When the magnesium cadmium zinc sulfide MgCdZn2S4 (space group P-42m) (-1% (001) biaxial strain) is calculated with DFT (LDA) (remark: without LO-TO splitting), the highest phonon wavenumber at q = 0 (without LO–TO splitting) is 380 cm⁻¹.
We ran DFT (PBEsol) on the scandium cadmium aluminum oxide ScCd3AlO6 (space group R3m) (at a pressure of 16 GPa) (remark: without LO-TO splitting) and found that its highest phonon wavenumber at q = 0 (without LO–TO splitting) is 765 cm⁻¹.
We ran DFT (r2SCAN) on the magnesium zinc indium oxide MgZn2In2O6 (space group R3m) (-2% (11-20) biaxial strain) (remark: without LO-TO splitting) and found that its highest phonon wavenumber at q = 0 (without LO–TO splitting) is 724 cm⁻¹.
When the tantalum aluminum nitride TaAlN (space group P4/nmm) is calculated with DFT (r2SCAN) (remark: without LO-TO splitting), the highest phonon wavenumber at q = 0 (without LO–TO splitting) is 640 cm⁻¹.